{"formula": "K2Co(SO4)2·6H2O", "sg": "P2_1/c", "xc": "r²SCAN+U", "heat of formation [eV/atom]": -1.4}
{"formula": "C13H20BNO2", "sg": "P-1", "xc": "r²SCAN+rVV10 shifted to the HSE06 gap", "refractive index in the long-wavelength limit": 1.67, "ε∞": 2.78, "refractive index n (λ = 589 nm)": 1.69, "long-wavelength Δn": 0.150, "589 nm birefringence": 0.167, "Abbe's number": 38}
{"formula": "KSc(C2O4)2·2H2O", "sg": "P6_222", "xc": "r²SCAN+rVV10", "electron eff. mass (ab plane) [m_0]": 4.0, "electron m* (∥ c) [m_0]": 14}
{"formula": "AlB2Ir5Zr2", "sg": "P4/mbm", "xc": "r2SCAN", "Zr 4d PDOS per atom integrated over occupied states": 2.9, "Zr 4d-band center vs. EF (occupied states) [eV]": -3.94, "Ir 5d PDOS per atom integrated over occupied states": 7.9, "Ir 5d-band center vs. EF (occupied states) [eV]": -4.07, "Al 3p PDOS per atom integrated over occupied states": 2.3, "Al 3p-band center vs. EF (occupied states) [eV]": -4.58}
{"formula": "Cu3NbSeTe3", "sg": "R3m", "xc": "r²SCAN+rVV10", "nearest-neighbour bond length d(Cu–Se) [Å]": 2.45, "nearest-neighbour bond length d(Nb–Se) [Å]": 2.45, "nearest-neighbour bond length d(Cu–Te) [Å]": 2.58}
{"formula": "KRbSeSiTe2", "sg": "C2/m", "xc": "r²SCAN+rVV10", "nearest-neighbour bond length d(Si–Se) [Å]": 2.22, "nearest-neighbour bond length d(Si–Te) [Å]": 2.46, "nearest-neighbour bond length d(K–Se) [Å]": 3.25, "nearest-neighbour bond length d(Rb–Se) [Å]": 3.43}
{"formula": "F2SSr2", "sg": "P-3m1", "xc": "r²SCAN shifted to the HSE06 gap", "refractive index in the long-wavelength limit": 1.77, "ε∞": 3.12, "refractive index n (λ = 589 nm)": 1.80, "long-wavelength Δn": 0.010, "589 nm birefringence": 0.010, "Abbe's number": 32}
{"formula": "AgAuBaS2", "sg": "Cmme", "xc": "r2SCAN", "average volume per atom [Å^3/atom]": 23}